Within HSE06+D3(BJ), ordered HgBr1.25Cl0.25I0.5 (space group Fmm2) (remark: doubtful: the cell and its end members may not have kept one structure) is found to have an energy relative to the composition-weighted average of Hg2Br3I and Hg2Cl3I in their Pmm2 forms of 0.622 meV atom⁻¹.